Computed values

When NbW2Se4Te2 in P3m1 is calculated with rVV10, the volume is 24.0 Å³/atom. We ran r2SCAN on GeMg4O5 in I4/mmm (under 20 GPa pressure) and found that its volume is 9.2 Å³/atom. When Ni2CuSe6 in C2/m (-1% uniaxial strain along [010]) is calculated with PBEsol, the volume is 17.4 Å³/atom. When NbTiMoCo in P4mm is calculated with PET-OMat-S (machine-learned potential), the volume is 15.2 Å³/atom.